Simulation summary

| formula | symmetry | case | theory | remark | result |
|---|---|---|---|---|---|
| Ag3NbS2Te2 | C2 | - | DFT-HSE06 | - | volume 27.9 Å³/atom |
| cubic Na2TiTeO6 | Fm-3m, No. 225 | - | DFT-r2SCAN | - | median energy of the optical transitions 6.797 eV |
| hexagonal Ir2PbGe | P-6m2, No. 187 | - | DFT-r2SCAN | - | volume 18.6 Å³/atom |
| Ga2BiSb | P-4m2 | - | DFT-r2SCAN | - | highest zone-centre vibration of the computed cell 206.8 cm⁻¹; energy of mixing from GaSb and GaBi in the F-43m structure 7.173 meV/atom |
| trigonal Ga3NAs2 | P3m1, No. 156 | ε_biax = +1.2% in the (10-10) plane | DFT-PBEsol | - | lowest optical phonon at the zone centre (negative if imaginary) 54.29 cm⁻¹ |
| CSe2 | Cmce | at 6 GPa | r2SCAN+D3(BJ) | - | computed smallest direct gap 1.290 eV |
| trigonal SrSnP2O8 | P-3, No. 147 | - | DFT-PBEsol | - | static permittivity 17.4 |
| orthorhombic ordered In0.2Ga0.2Al0.6P | Imm2, No. 44 | - | DFT-PBEsol | - | lowest optical phonon at the zone centre (negative if imaginary) 63.67 cm⁻¹; mean electronic relative permittivity 9.249; long-wavelength refractive index (mean over directions) 3.041 |
| monoclinic TiW3 | P2/m, No. 10 | - | DFT-PBEsol | - | phonon-limited resistivity at 300 K 11.2 μΩ cm |
| trigonal Sn2GePb5 | P3m1, No. 156 | - | HISS | without LO-TO splitting | top optical phonon 181 cm-1 |
| cubic Ag3NbSe4 | P-43m, No. 215 | - | optB88-vdW | - | mean electron mass 1.20 m_e |
| Bi2S3 | R-3c | +0.8% uniaxial strain along [0001] | SevenNet-0 (machine-learned potential) | without LO-TO splitting | top optical phonon 292 cm-1 |
| MgBeAsH | P3m1 | - | DFT-HSE06 | - | volume 12.9 Å³/atom |
| CsRbSbF5 | Amm2 | -0.8% biaxial strain in the (100) plane | DFT-PBEsol | - | computed band gap 4.72 eV |
| orthorhombic Fe2CoPd | Cmmm, No. 65 | - | DFT-PBEsol | without LO-TO splitting | top optical phonon 310 cm-1 |
| orthorhombic BaSrMgAs2 | Cmc21, No. 36 | - | LC-ωPBE | - | computed smallest direct gap 6.122 eV |